compound; space group; system; functional; remark; result; experimental value
InAl2P3; I-4m2, tetragonal; -; PET-OMAD-S (machine-learned potential); -; "isotropic average of the lattice thermal conductivity tensor at 300 K 27.80 W/mK; in-plane (⊥ c) lattice thermal conductivity at 300 K 32.63 W/mK; Tr(κL)/3 at 300 K with zero isotopic mass variance 27.86 W/mK"; -
3C-silicon carbide; -; -2% [001] uniaxial strain; PET-OMAD-S (machine-learned potential); -; "isotropic average of the lattice thermal conductivity tensor at 300 K 493.2 W/mK; in-plane (⊥ c) lattice thermal conductivity at 300 K 502.2 W/mK; c-axis lattice thermal conductivity at 300 K 475.1 W/mK; Tr(κL)/3 at 300 K with zero isotopic mass variance 577.8 W/mK"; "unstrained SiC (3C, F-43m): thermal conductivity = 5 W/(cm K) (298 K); unstrained SiC (β (3C), F-43m): thermal conductivity = 490 W/(m K) (single crystal, 300 K)"
defect chalcopyrite cadmium gallium selenide; -; -; PET-OMat-S (machine-learned potential); -; "isotropic average of the lattice thermal conductivity tensor at 300 K 4.359 W/mK; in-plane (⊥ c) lattice thermal conductivity at 300 K 4.099 W/mK; c-axis lattice thermal conductivity at 300 K 4.879 W/mK; Tr(κL)/3 at 300 K with zero isotopic mass variance 4.443 W/mK"; -
Al2BAs3; I-4m2, tetragonal; biaxial ε∥ = -1.5%, (110) plane; PET-MAD-S 1.6 (machine-learned potential); -; "isotropic average of the lattice thermal conductivity tensor at 300 K 61.85 W/mK; in-plane (⊥ c) lattice thermal conductivity at 300 K 70.40 W/mK; Tr(κL)/3 at 300 K with zero isotopic mass variance 62.46 W/mK"; -
alpha-boron; -; under an applied pressure of 5 GPa; PET-MAD-S 1.6 (machine-learned potential); -; "isotropic average of the lattice thermal conductivity tensor at 300 K 109.6 W/mK; in-plane (⊥ c) lattice thermal conductivity at 300 K 104.0 W/mK; c-axis lattice thermal conductivity at 300 K 120.6 W/mK; Tr(κL)/3 at 300 K with zero isotopic mass variance 125.9 W/mK"; "B (phase not stated) at ambient pressure: thermal conductivity = 27 W/(m K) (crystalline); B (β-rhombohedral, R-3m) at ambient pressure: thermal conductivity = 0.276 W/(cm K) (polycrystal, 300 K, recommended value, high purity), thermal conductivity = 27.4 W/(m K) (298 K)"
In3BP4; P-43m, cubic; -; PET-OMAD-S (machine-learned potential); doubtful; "isotropic average of the lattice thermal conductivity tensor at 300 K 23.00 W/mK; Tr(κL)/3 at 300 K with zero isotopic mass variance 23.12 W/mK"; -
hexagonal lanthana; P-3m1, trigonal; under an applied pressure of 2.5 GPa; PET-MAD-S 1.6 (machine-learned potential); -; "isotropic average of the lattice thermal conductivity tensor at 300 K 4.784 W/mK; in-plane (⊥ c) lattice thermal conductivity at 300 K 5.156 W/mK; c-axis lattice thermal conductivity at 300 K 4.041 W/mK; Tr(κL)/3 at 300 K with zero isotopic mass variance 4.786 W/mK"; -
InP (indium(III) phosphide); -; -1.5% [111] uniaxial strain; PET-MAD-S 1.6 (machine-learned potential); -; "isotropic average of the lattice thermal conductivity tensor at 300 K 69.38 W/mK; in-plane (⊥ c) lattice thermal conductivity at 300 K 70.40 W/mK; c-axis lattice thermal conductivity at 300 K 67.33 W/mK; Tr(κL)/3 at 300 K with zero isotopic mass variance 70.05 W/mK"; "unstrained InP (F-43m): thermal conductivity = 66.9 W/(m K) (298 K); unstrained InP (zincblende, F-43m): thermal conductivity = 68 W/(m K) (298 K), thermal conductivity = 70 W/(m K) (298 K)"
rock-salt strontium sulphide; Fm-3m, cubic; +1.2% [111] uniaxial strain; PET-OMAD-S (machine-learned potential); -; "isotropic average of the lattice thermal conductivity tensor at 300 K 10.03 W/mK; in-plane (⊥ c) lattice thermal conductivity at 300 K 10.06 W/mK; c-axis lattice thermal conductivity at 300 K 9.968 W/mK; Tr(κL)/3 at 300 K with zero isotopic mass variance 10.09 W/mK"; -
LiZnPS4 (lithium zinc thiophosphate); I-4, tetragonal; under an applied pressure of 1.5 GPa; PET-MAD-S 1.6+D3(BJ) (machine-learned potential); -; "isotropic average of the lattice thermal conductivity tensor at 300 K 5.101 W/mK; in-plane (⊥ c) lattice thermal conductivity at 300 K 4.579 W/mK; c-axis lattice thermal conductivity at 300 K 6.145 W/mK; Tr(κL)/3 at 300 K with zero isotopic mass variance 5.162 W/mK"; -
alpha-AlF3; R-3c; -; PET-OMat-S (machine-learned potential); -; "isotropic average of the lattice thermal conductivity tensor at 300 K 16.43 W/mK; in-plane (⊥ c) lattice thermal conductivity at 300 K 15.13 W/mK; c-axis lattice thermal conductivity at 300 K 19.02 W/mK; Tr(κL)/3 at 300 K with zero isotopic mass variance 16.43 W/mK"; AlF3 (phase not stated): thermal conductivity = 0.31 W/(m K) (cross-plane, 0.194-0.544 um film on sapphire)
wurtzite ZnSe; P63mc; at 0.5 GPa; PET-OMat-S (machine-learned potential); -; "isotropic average of the lattice thermal conductivity tensor at 300 K 14.28 W/mK; in-plane (⊥ c) lattice thermal conductivity at 300 K 14.05 W/mK; c-axis lattice thermal conductivity at 300 K 14.73 W/mK; Tr(κL)/3 at 300 K with zero isotopic mass variance 14.96 W/mK"; "ZnSe (F-43m) at ambient pressure: thermal conductivity = 18 W/(m K) (300 K, CVD material); ZnSe (sphalerite, F-43m) at ambient pressure: thermal conductivity = 19 W/(m K)"